First-principles data

dissociation of adsorbed SiClF3 into SiClF2* and F* on Si-terminated TaSi2(10-12) was studied in r2SCAN+rVV10//rev-vdW-DF2 (remark: not checked against measurements), where its reaction energy (each species adsorbed separately) equals -0.23 eV.
Within rev-vdW-DF2//r2SCAN+rVV10, the reaction H* + H* → H2(g) (recombinative desorption) at neighbouring atoms of two dimers in one row (Si-H and Si-H) on otherwise clean Si0.75Ge0.25(001)-2×1, strained to the lattice of Si (−1.0%) (2.36 nm² cell) (remark: not checked against measurements; one random arrangement of the alloy) is found to have a reaction energy (to the separated products) of 1.51 eV, a reaction energy (to the adsorbed products, before desorption) of 1.45 eV and a desorption energy of the gaseous product of 0.06 eV.
CH2C(O)CHC(CH2)O* → CH2C(O)CHC(CH)O* + H* on Ru(0001) was studied in RPBE//rev-vdW-DF2 (remark: not checked against measurements), where its reaction energy (each species adsorbed separately) equals 0.59 eV.
Within rev-vdW-DF2//r2SCAN+rVV10, the reaction BuSH → SBu* + H* (by S-H scission; BuSH = butanethiol) on (0001) surface of wurtzite CoO bearing 5.7 bridging OH groups per square nanometre, representing cobalt native oxide (1.40 nm² surface unit cell) (remark: not checked against measurements; this method nearly closes the oxide's gap) is found to have a reaction energy (from the separated reactants to the adsorbed products, with the surface annealed) of -1.43 eV.
The reaction Si-O + H2O → Si-OH + H-O of one molecule with one Si-O bond in glassy SiO2 (for cleavage of one 1.63 Å bond selected for a low transition-state energy, where the attacked Si has 4 O neighbors and the departing O has 2 Si neighbors, with an Si–O–Si angle of 117°) was studied in rev-vdW-DF2 on r2SCAN+rVV10 geometries (remark: the same calculation in r2SCAN+rVV10 missed its lab check on reaction energies; a learned potential made the glass; the attacked bond doesn't fully break), where its reaction energy (from the free gas and the empty glass, negative if favourable) equals -0.15 eV.
Within rev-vdW-DF2, H loss from cyclo[CCCHCHCHCH]* to the surface, giving cyclo[CCCCHCHCH]* + H*, on Mo(321) (remark: not checked against measurements) is found to have a reaction energy (each species adsorbed separately) of -0.09 eV.
The reaction MoO2Br2 → MoO2Br* + Br* (opening one of the surface's Si-Si bonds) on silicon (100) surface, 2×1 dimer reconstruction, with one hydrogen atom on each dimer atom (1.18 nm² surface unit cell) was studied in r2SCAN+rVV10 (remark: not checked against measurements), where its reaction energy (from the separated reactants to the adsorbed products) equals 0.15 eV.
the reaction AlH2(iPr-amd)* → AlH(iPr-amd)* + H* on Al/Ni-terminated NiAl(110) (iPr-amd: N,N'-diisopropylacetamidinate) was studied in RPBE//rev-vdW-DF2 (remark: this method puts whole depositions too far uphill), where its reaction energy (each species adsorbed separately) equals -0.15 eV.
Within RPBE//r2SCAN+rVV10, the reaction SiH2Cl* → SiHCl* + H* (decomposition of an adsorbed fragment; the group's H moves to a surface Si atom that is two bonds from its site, and its Si atom bonds to a surface Ge atom that is two bonds from its site) at the two atoms of one dimer (Si-SiH2Cl and Si-Cl) on Si0.5Ge0.5(001)-(2×1) at the Si in-plane lattice parameter (ε = −2.0%), otherwise clean (surface cell area 2.36 nm²) (remark: not checked against measurements; a state with two lone dangling bonds may have a lower, spin-polarized form; one random arrangement of the alloy) is found to have a reaction energy of 0.03 eV.
The reaction Ru(cymene)(chd) → C16H21Ru* + H* (by C-H scission; Ru(cymene)(chd) = (1,3-cyclohexadiene)(p-cymene)ruthenium) on bare C54-TiSi2(001) (1.57 nm² cell) was studied in r2SCAN+rVV10 (remark: not checked against measurements; the slab has a lower form), where its reaction energy (from the separated reactants to the adsorbed products) equals -3.31 eV.
Within rev-vdW-DF2, the reaction AlH2(Me-amd)* → AlH(Me-amd)* + H* on Ir(111) (Me-amd: N,N'-dimethylacetamidinate) (remark: this method puts whole depositions too far uphill; a bond is so stretched that an adsorbate may be little more than its pieces) is found to have a reaction energy (each species adsorbed separately) of -0.01 eV.
the elementary step TaBr5* + AlH3* → AlH3Br* + TaBr4* on Al-terminated Al3Ta(110) was studied in RPBE//rev-vdW-DF2 (remark: this method puts whole depositions too far uphill), where its reaction energy (each species adsorbed separately) equals -1.05 eV.